Computed values

- ordered Ga0.25Al0.75As0.625Sb0.375 (Cm, #8): MS0 calculated largest energy gap near the Fermi level 0.945 eV, calculated highest occupied to lowest unoccupied eigenvalue gap 0.945 eV
- rhombohedral YOCl, Te-for-Cl substitution, 1/8 substitution: HSE06+D3(BJ) calculated largest energy gap near the Fermi level 2.762 eV, calculated highest occupied to lowest unoccupied eigenvalue gap 0.000 eV, total magnetization of the cell 1 Bohr magnetons
- thortveitite-type In2Si2O7, S-for-O substitution (site 3 of 3), 1/28 substitution: HSE calculated largest energy gap near the Fermi level 3.708 eV, calculated highest occupied to lowest unoccupied eigenvalue gap 3.708 eV
- ScCrS3 (R-3, #148), Hf-for-Sc substitution, 1/6 substitution: r²SCAN calculated largest energy gap near the Fermi level 1.007 eV, calculated highest occupied to lowest unoccupied eigenvalue gap 0.000 eV
- CsGdCdSe3 (Cmcm, #63): HSE calculated largest energy gap near the Fermi level 2.969 eV, calculated highest occupied to lowest unoccupied eigenvalue gap 2.969 eV, maximum spin magnetic moment on a single atom 7.036 Bohr magnetons [measured: band gap 2.54 eV (single crystal, (001) face)]
- GaSF, sheet: HSE calculated largest energy gap near the Fermi level 5.106 eV, calculated highest occupied to lowest unoccupied eigenvalue gap 5.106 eV
- NaI3O8 (P-4, #81), P-for-O substitution (site 4 of 4), 6.25% P doping: M08-SO calculated largest energy gap near the Fermi level 3.973 eV, calculated highest occupied to lowest unoccupied eigenvalue gap 3.973 eV, total magnetization of the cell 1 Bohr magnetons, maximum spin magnetic moment on a single atom 0.388 Bohr magnetons
- ordered Sn0.25Ge0.75S0.25Te0.75 (Pm, #6), Se-for-Te substitution (next to 6 Ge), 1/12 substitution: HSE calculated largest energy gap near the Fermi level 0.231 eV, calculated highest occupied to lowest unoccupied eigenvalue gap 0.231 eV
- kesterite Ag2ZnSnS4: SCAN calculated largest energy gap near the Fermi level 0.871 eV, calculated highest occupied to lowest unoccupied eigenvalue gap 0.871 eV
- ordered In0.25Al0.75P0.625As0.375 (P3m1, #156), neutral In-on-P antisite defect (site 5 of 5), cell size N_atoms = 48: RS-DDH (remark: doubtful: the moment doesn't fit the electron count, so bands are partly filled on this k-mesh) calculated largest energy gap near the Fermi level 0.739 eV, calculated highest occupied to lowest unoccupied eigenvalue gap 0.000 eV, total magnetization of the cell 1 Bohr magnetons, maximum spin magnetic moment on a single atom 0.133 Bohr magnetons
- Ti3SiO8 (P2/m): HSE calculated largest energy gap near the Fermi level 3.078 eV, calculated highest occupied to lowest unoccupied eigenvalue gap 3.078 eV
- BaPbTi2O6 (Amm2, #38), neutral Ti vacancy, cell size N_atoms = 30: GGA-PBEsol calculated largest energy gap near the Fermi level 1.065 eV, calculated highest occupied to lowest unoccupied eigenvalue gap 0.455 eV
- monoclinic WO3 (P21/c): optB88-vdW calculated largest energy gap near the Fermi level 1.400 eV, calculated highest occupied to lowest unoccupied eigenvalue gap 1.400 eV [measured: band gap 2.8 eV (monoclinic)]
- Pb5SSe2Te2 (Immm), neutral Se vacancy, 30-atom cell: r²SCAN0 calculated largest energy gap near the Fermi level 0.882 eV, calculated highest occupied to lowest unoccupied eigenvalue gap 0.882 eV
- perovskite KTaO3: DFT-LDA calculated largest energy gap near the Fermi level 2.376 eV, calculated highest occupied to lowest unoccupied eigenvalue gap 2.376 eV [measured: band gap 3.6 eV (n-type)]
- PbTiO3 (P21/m): TPSSh calculated largest energy gap near the Fermi level 3.888 eV, calculated highest occupied to lowest unoccupied eigenvalue gap 3.888 eV
- ordered InP0.75As0.25 (P3m1, #156): r²SCAN+D4 calculated largest energy gap near the Fermi level 0.762 eV, calculated highest occupied to lowest unoccupied eigenvalue gap 0.762 eV
- BaN3Cl (P2_1/m, #11), neutral N-on-Cl antisite defect, cell size N_atoms = 30: r²SCAN calculated largest energy gap near the Fermi level 1.526 eV, calculated highest occupied to lowest unoccupied eigenvalue gap 1.526 eV
- ordered Sn0.75Ge0.25S0.5Se1.5 (P3m1, #156), neutral Se vacancy (site 6 of 6), cell size N_atoms = 36: r²SCAN+D3(BJ) calculated largest energy gap near the Fermi level 0.625 eV, calculated highest occupied to lowest unoccupied eigenvalue gap 0.625 eV
- ordered AlP0.125As0.375Sb0.5 (Pm, #6), In-for-Al substitution (site 7 of 8), 1/16 substitution: r²SCAN0 calculated largest energy gap near the Fermi level 2.075 eV, calculated highest occupied to lowest unoccupied eigenvalue gap 2.075 eV
- Fr2NiCl6 (Fm-3m, #225), neutral Cl vacancy, cell size N_atoms = 36: DD-r²SCANH calculated largest energy gap near the Fermi level 2.855 eV, calculated highest occupied to lowest unoccupied eigenvalue gap 2.855 eV, total magnetization of the cell 1 Bohr magnetons, maximum spin magnetic moment on a single atom 1.297 Bohr magnetons
- Sr3ZnPtO6 (R-3c, #167): GGA-PBEsol calculated largest energy gap near the Fermi level 2.626 eV, calculated highest occupied to lowest unoccupied eigenvalue gap 2.626 eV
- CdAl2S3Se (P1, #1), Br-for-Se substitution, 1/5 substitution: HSE calculated largest energy gap near the Fermi level 3.291 eV, calculated highest occupied to lowest unoccupied eigenvalue gap 0.000 eV
- BaHSI (P6_3mc, #186), Ca-for-Ba substitution, 1/8 substitution: RS-DDH calculated largest energy gap near the Fermi level 5.684 eV, calculated highest occupied to lowest unoccupied eigenvalue gap 5.684 eV
- Cu2CdSnSeTe3 (Cm, #8): HSEsol (remark: doubtful) calculated largest energy gap near the Fermi level 0.574 eV
- BeHgS2 (P-4m2, #115), Ga-for-Be substitution, 1/8 substitution: GGA-PBEsol calculated largest energy gap near the Fermi level 0.939 eV, calculated highest occupied to lowest unoccupied eigenvalue gap 0.000 eV
- Zn7S6Se (R3m, #160): HSE calculated largest energy gap near the Fermi level 2.688 eV, calculated highest occupied to lowest unoccupied eigenvalue gap 2.688 eV
- Ga6P5Sb (Cm): DD-r²SCANH calculated largest energy gap near the Fermi level 1.159 eV, calculated highest occupied to lowest unoccupied eigenvalue gap 1.159 eV
- Sc4In3N7 (Imm2), As substituting for N (site 3 of 7), 1 in 14: HSE calculated largest energy gap near the Fermi level 1.284 eV, calculated highest occupied to lowest unoccupied eigenvalue gap 1.284 eV
- SrMgH4 (Cmc2_1, #36), Ba-for-Sr substitution, 1/8 substitution: HSE calculated largest energy gap near the Fermi level 3.675 eV, calculated highest occupied to lowest unoccupied eigenvalue gap 3.675 eV
- Bi2Ge3O9 (P63/m), W substituting for Bi, 1 in 4: r²SCAN calculated largest energy gap near the Fermi level 1.967 eV, calculated highest occupied to lowest unoccupied eigenvalue gap 1.056 eV
- wurtzite MgSe (P6_3mc, #186): DFT-LDA calculated largest energy gap near the Fermi level 2.518 eV, calculated highest occupied to lowest unoccupied eigenvalue gap 2.518 eV [measured: MgSe (zinc blende, F-43m): band gap 4.05 eV (300 K)]